| Formula | Symmetry | System | Method | Remark | Result |
|---|---|---|---|---|---|
| Ir10WV | No. 44 | - | PET-OMat-S (machine-learned potential) | - | atomic volume 14 Å³ per atom |
| Mo4Zr | I4/m | on the lattice of Ta4Zr | r²SCAN | - | D(E) averaged from about 0.2 eV below to about 0.2 eV above E_F 0.647 states/eV per atom |
| LaGeNbO6 | No. 163 | - | HSE06 | - | calculated band gap E_g 4.8 eV |
| PF3 | No. 40 | - | r²SCAN+D4 | doubtful | harmonic average of the effective mass of holes over crystal directions 5.231 m₀ |
| C20H24N4O10 | No. 2 | 1.5 GPa | CAM-B3LYP | - | calculated smallest valence-to-conduction band gap at the same k-point 5.948 eV |
| NiPtHf2Si4 | No. 6 | - | GGA-PBEsol | - | atomic volume 15 Å³ per atom |
| MnCr3Se8 | No. 166 | - | OFR2 | - | magnetic moment per atom 0.8 μB/atom |
| CdNa2GeSe3Te | No. 8 | - | GW (G0W0 from r²SCAN) | - | calculated band gap E_g 1.9 eV |
| SnLuO | No. 129 | at the lattice parameters of GdSnO | r²SCAN | - | calculated band gap E_g 0.0 eV |
| SrNaSb | No. 194 | - | r²SCAN | - | harmonic average of the effective mass of holes over crystal directions 0.146 m₀ |
| Ta7Pt6 | R-3m | -1% uniaxial strain along [11-20] | r²SCAN | - | atomic volume 17 Å³ per atom |
| TaZrScO6 | No. 102 | sheared by +1.5% between the [001] and [110] axes | r²SCAN | - | harmonic average of the effective mass of holes over crystal directions 2.032 m₀; elastic strain energy 0.841 meV per atom; shear stress component 1.478 GPa |
| Pt2WSe3Te3 | No. 8 | 4 GPa | rVV10 | - | bulk elastic modulus 73 GPa |
| C10H8ClP3 | No. 2 | - | rVV10 | - | calculated band gap E_g 1.8 eV |
| Fe2NbBa3S9 | No. 164 | - | GGA-PBEsol | - | magnetic moment per atom 0.4 μB/atom |
| V2NiSi2 | No. 127 | - | r²SCAN | - | D(E) averaged from about 0.2 eV below to about 0.2 eV above E_F 0.850 states/eV per atom |